DFT results

- alpha-Ga2O3 (space group R-3c), B on Ga's site, charge +4, B relaxed off the site, no free-carrier scattering, 1e20 defects/cm³, averaged over directions: HSE06 (partly with r2SCAN force constants) + T-matrix and Boltzmann transport (remark: the same calculation in r2SCAN missed its lab check on dopants that give free carriers; the defect's scattering is probably a little low; rough, as an atom is too loosely held to be harmonic) lattice thermal conductivity κL at 300 K including only the force-constant perturbation of the defect 8.34 W/(m·K)
- zincblende InAs (space group No. 216), W substituting for In, defect conc. 1E20/cm3, q = +1, 2 unpaired e⁻, excl. free-carrier scattering: PBEsol (partly with r2SCAN force constants) + T-matrix and Boltzmann transport (remark: the same calculation in r2SCAN missed its lab check on dopants that give free carriers; leaves out scattering by the defect's spin or reorientation; the host's gap nearly or wholly closes in this functional) lattice thermal conductivity at 300 K with defect scattering from the mass difference only 16.6 W/(m·K)
- diamond cubic Si, Pd interstitial, zero net charge: r2SCAN + T-matrix and Boltzmann transport (remark: this method missed its lab check; rough, as an atom is too loosely held to be harmonic) κ_lat(300 K) at a defect concentration of 1×10¹⁷ cm⁻³ 163 W/(m·K), lattice component of the thermal conductivity at 300 K with 1 × 10¹⁸ defects per cm³ 156 W/(m·K), lattice thermal conductivity at 300 K for a defect concentration of 1 × 10¹⁹ cm⁻³ 128 W/(m·K), lattice thermal conductivity (LTC) with 1 × 10^20 defects/cm^3 at T = 300 K 61.6 W/(m·K), phonon thermal conductivity at 300 K and a defect density of 1 × 10²¹ cm⁻³ 15.6 W/(m·K)
- cubic C (space group No. 227), substitutional Cr dopant, charge state -1, 1 unpaired electron, free-carrier scattering neglected: r2SCAN + T-matrix and Boltzmann transport (remark: this method missed its lab check on dopants that give free carriers; leaves out scattering by the defect's spin or reorientation; rough, as its electronic state depends on the k-points) κ_lat(300 K) at a defect concentration of 1×10¹⁷ cm⁻³ 2320 W/(m·K), lattice component of the thermal conductivity at 300 K with 1 × 10¹⁸ defects per cm³ 2160 W/(m·K), lattice thermal conductivity at 300 K for a defect concentration of 1 × 10¹⁹ cm⁻³ 1500 W/(m·K), lattice thermal conductivity (LTC) with 1 × 10^20 defects/cm^3 at T = 300 K 575 W/(m·K)